1. hexagonal BiCaF6Rb (space group P-6, no. 174): hybrid DFT (HSE06) calculated band gap 6.95 eV
2. orthorhombic LiMnS4Sn (space group Imma, no. 74): DFT (PBE) net moment 0.29 μB per atom